Ga(010)/Ta-terminated TaN(0001) (ε-TaN type)
functional: r2SCAN+rVV10
ideal work of separation: 4.31 J/m^2
adhesion energy W_ad (capped at twice the metal's surface energy): 2.64 J/m^2
angle of contact: 0 °
interface spacing: 1.85 angstrom

Sb(0001) [R-3m]/GdNbO4(010) [C2/c] interface
functional: r2SCAN+rVV10
remark: this method failed a lab check: work of separation
ideal work of separation: 0.36 J/m^2

TiC(100) [Fm-3m]/TlI(010) [Cmcm] interface
functional: r2SCAN+rVV10
remark: this method failed a lab check: work of separation
ideal work of separation: 0.47 J/m^2

Ta(110) [Im-3m]/NdSF(001) [P4/nmm] interface
functional: r2SCAN+rVV10
remark: this method failed a lab check: work of separation
ideal work of separation: 2.46 J/m^2

SrO(100) [Fm-3m]/CaSnF6(11-20) [R-3] interface
functional: r2SCAN+rVV10
ideal work of separation: 0.55 J/m^2
closest atomic contact across the interface: 2.16 angstrom
interface dipole: -0.61 eV

HoHg(111) [Pm-3m]/HgI2(001) [P42/nmc] interface
functional: r2SCAN+rVV10
remark: this method failed a lab check: work of separation
ideal work of separation: 1.93 J/m^2

Er(0001) [P63/mmc]/BaPd(010) [Cmcm] interface
functional: r2SCAN+rVV10
ideal work of separation: 1.60 J/m^2
closest atomic contact across the interface: 2.65 angstrom
work function of Er minus that of BaPd: 1.29 eV

Gd2BiO2(001) [I4/mmm]/SrCaGe(001) [Pnma] interface
functional: r2SCAN+rVV10
remark: this method failed a lab check: work of separation
ideal work of separation: 1.51 J/m^2

Fd-3m ScNi2(100) on 4H SiC(10-10)
functional: r2SCAN+rVV10
remark: this method failed a lab check: work of separation
ideal work of separation: 3.89 J/m^2

MgGeP2(110) [I-42d]/CuAlSe2(110) [I-42d] interface
functional: r2SCAN+rVV10
work of separation W_sep: 1.54 J/m^2
minimum atom–atom separation across the interface: 2.22 angstrom
interface dipole: -0.24 eV

SiC(100) [F-43m]/Cu2CdSnTe4(001) [I-42m] interface
functional: r2SCAN+rVV10
ideal work of separation: 2.39 J/m^2
closest atomic contact across the interface: 2.08 angstrom
interface dipole: 1.24 eV

Co(0001)/Al-terminated 211 MAX-type Ti2AlN(0001)
functional: r2SCAN+rVV10
remark: this method failed its lab check
ideal work of separation: 3.93 J/m^2
adhesion energy W_ad (capped at twice the metal's surface energy): 3.93 J/m^2
angle of contact: 57 °